DFT results

HSE06 run on Fr2K2OCl2 [I4/mmm] finished: volume = 35.2 Å³ per atom
HSE06 run on InAlSb2 [P-4m2] finished: calculated Eg^dir = 1.166 eV
HSE06 run on Ga4P3N [Pm-3m] finished: E_f = 0.28 eV per atom
PBEsol run on ordered HgS₀.₂₅Se₀.₇₅ [P-43m] finished: lowest zone-centre optic mode frequency (negative when imaginary) = 19.05 cm-1
r2SCAN run on Zr2MoAu [P4/mmm] finished: volume = 19.2 Å³ per atom
GFN1-xTB (tight binding) run on TiNbSe4 [P2/m] (remark: doubtful: it relaxed to a cell whose proportions differ from the given one's by over 8%; without LO-TO splitting) finished: highest optical phonon frequency at Γ = 290 cm-1
PBEsol run on HgLiRbTe [F-43m] finished: static relative permittivity = 40.8
HSE06 run on AlAs₂B₂P [Imm2], P = 10 GPa finished: calculated Eg^dir = 1.898 eV